* Ba5La3S8 in R-3m, Br substituting for S (next to 4 Ba and 2 La), 1 in 16: DFT-r2SCAN DOS near EF (about ±0.4 eV) 0.398 states/eV per atom
* Nb2AlC MAX phase in P63/mmc, Pb substituting for Al, 1 in 8: WC DOS near EF (about ±0.4 eV) 0.382 states/eV per atom
* GaAl5PAs5 in R3, neutral aluminum vacancy (V(Al)) (site 3 of 3), 24-atom simulation cell, with respect to the elemental phases: DFT-PBEsol energy of formation 4.03 eV
* Fe5CoGe6 in P2/m, silicon substitutional on germanium (Si(Ge)) (next to 2 Co and 4 Fe), 1-in-12 replacement: DFT-r2SCAN (remark: doubtful) substitutional energy -0.38 eV
* HfZr3Sb2P2 (11-20) surface in P3m1, 7.6-Å-thick slab: DFT-PBEsol work function φ 4.07 eV
* Rh4Co5 in I4/mmm: DFT-r2SCAN net spin moment 1.51 Bohr magnetons per atom
* enargite-type copper(I) tetrathiophosphate, silicon substitutional on sulfur (Si(S)) (site 2 of 3), 1-in-16 replacement: DFT-r2SCAN calculated largest spacing between adjacent energy levels near the Fermi level 0.483 eV, calculated occupied-unoccupied gap 0.000 eV
* Ga3AlSiO8 in Cm, fluorine substitutional on oxygen (F(O)) (site 2 of 8), 1-in-16 replacement: DFT-r2SCAN substitutional energy 1.96 eV
* La5Al2Sn in I4/mcm, neutral aluminum-on-tin antisite (Al(Sn)), calculated in a cell of 32 atoms: DFT-r2SCAN DOS near EF (about ±0.4 eV) 1.018 states/eV per atom
* La2Co3PtAs4 in P-4m2: DFT-HSE06 DOS near EF (about ±0.4 eV) 0.303 states/eV per atom, spin polarisation near the Fermi level -5.29 %, maximum site-projected spin moment 1.913 μB
* La2AlSi (100) surface in P21/m, 17.5-Å-thick slab: DFT (LDA) work function φ 3.66 eV
* IrNi5 in C2/m: MACE-MPA-0 (machine-learned potential) Hill shear modulus 102.2 GPa, isotropic Young's modulus in the Voigt–Reuss–Hill (VRH) scheme 267.8 GPa, νH 0.310, longitudinal acoustic velocity (polycrystalline average) 5.670 km s⁻¹, transverse acoustic velocity vT in polycrystalline form 2.974 km s⁻¹, elastic Debye temperature θD 437.0 K
* Ni5Si (001) surface in Pmmn, 9.8-Å-thick slab: DFT-HSE06 (remark: doubtful: the cells may be in different spin or electronic states, so their differences needn't come from the stated change) net spin moment 0.51 Bohr magnetons per atom
* TiNbTa8Mo2 in P-1: DFT (LDA) DOS near EF (about ±0.4 eV) 1.133 states/eV per atom
* Mg2CdZnSe4 (010) surface in Cm, 8.3-Å-thick slab: HISS calculated bandgap energy 3.56 eV
* Mg6RhPt in C2/m, neutral platinum-on-magnesium antisite (Pt(Mg)) (4-fold site), calculated in a cell of 32 atoms: DFT-HSE06 DOS near EF (about ±0.4 eV) 0.260 states/eV per atom